Calculated properties

We ran BLYP on BeHgCdSe3 [Imm2] and found that its lowest zone-centre optic mode frequency (negative when imaginary) is 26.18 cm^-1.

When Ir2Si [I4/mmm] (on the lattice of Pt2Si) is calculated with DFT (LDA), the lowest zone-centre optic mode frequency (negative when imaginary) is 108.2 cm^-1.